Calculated properties

| Crystal | Symmetry | Case | Theory | Remark | Result |
|---|---|---|---|---|---|
| NbW2Mo5 | I4/mmm | neutral W vacancy, 32-atom cell | r2SCAN | - | average nearest-neighbor outward relaxation at the defect site -0.012 angstrom; displacement d_max of the most displaced host atom 0.028 angstrom |
| ordered MoS0.5Se1.5 | P3m1, no. 156 | neutral missing Se atom (v_Se) (site 3 of 3), pure-element reservoirs, 24-atom supercell | LDA | doubtful: it includes the strain energy of another functional's geometry | formation energy 3.23 eV |
| ScAu8Ag2 | C2/m, no. 12 | - | PBEsol | - | K_0 154 GPa |
| Ga4Al2P3As3 | Pm | neutral P-on-As antisite (site 2 of 3), 24-atom cell, from the pure elements | r2SCAN+D3(BJ) | doubtful: it includes the strain energy of another functional's geometry | formation energy -0.14 eV |
| W2RuCuAl4 | Pmm2, no. 25 | neutral antisite Cu on the W sublattice (Cu_W) (12-fold site), simulation box of 32 atoms | r2SCAN+SOC | - | DOS within ~0.4 eV of E_F 0.472 states/eV per atom |
| Sr2Mg5In3 | P-4m2, no. 115 | neutral antisite In on the Sr sublattice (In_Sr), pure-element reservoirs, 30-atom supercell | PET-MAD-S 1.6 (machine-learned potential) | - | formation energy 1.49 eV |
| Co3Si3Ge | Cm | - | SevenNet-0 (machine-learned potential) | - | ΔE_f -0.43 eV per atom |
| TiV3 | Cmcm, no. 63 | (001)-oriented surface, film 6.3 angstroms in thickness | HSE06 | - | work function Φ 4.78 eV |